Calculations on a Mg_Co center (site 1 of 2) in Ca3Co2O6 [R-3c] (1 of 8 replaced) with r²SCAN yield a total spin moment per cell of 13 μB and a maximum local spin moment of 2.942 μB.

Calculations on a neutral V_Ga center in a sheet of RhGaSe3 (calculated in a cell of 20 atoms) with LDA yield a total spin moment per cell of 0.973 μB and a maximum local spin moment of 0.162 μB.